Simulation summary

Task: estimate the r2SCAN result for YPb (Cmcm).
Answer: density of states within about 0.2 eV of the Fermi level 0.534 states/eV per atom and mean Fermi velocity 5.025 10⁵ m/s

Q: What does r2SCAN give for K4H3F (I4/mmm) (under 1.5 GPa)?
A: The lowest optical phonon at the zone centre (negative if imaginary) is 85.02 cm⁻¹, the mean electronic relative permittivity is 2.448, the long-wavelength refractive index (mean over directions) is 1.565 and the birefringence (extraordinary less ordinary index) is -0.002.

Q: What does r2SCAN give for ordered Ga0.4Al0.6Sb (I-4m2)?
A: The lowest optical phonon at the zone centre (negative if imaginary) is 50.70 cm⁻¹.

Task: estimate the HSE06 result for BeZn3SeTeS2 (Pmm2) (remark: doubtful).
Answer: hole mass (harmonic mean over directions) 0.460 m_e

Q: What does r²SCAN+rVV10 give for Zn2HfO4 (Imma)?
A: The mean electron effective mass is 0.32 electron masses.

Q: What does r2SCAN give for LiRhF4 (Cmmm) (under uniaxial strain of +1.2% in the [010] direction) (remark: without LO-TO splitting)?
A: The highest zone-center phonon frequency is 572 cm⁻¹.

Q: What does PET-MAD-S 1.6 (machine-learned potential) give for Mg2CdO3 (P-3m1) (under biaxial strain of +0.8% in the (10-10) plane)?
A: The energy relative to the unstrained cell is 1.288 meV/atom and the mean in-plane stress, positive in tension is 2.438 GPa.

Q: What does GAM give for Ga3AlAs3Sb (R3m) (+1.2% shear deformation between [0001] and [1-100]) (remark: without LO-TO splitting)?
A: The highest zone-center phonon frequency is 313 cm⁻¹.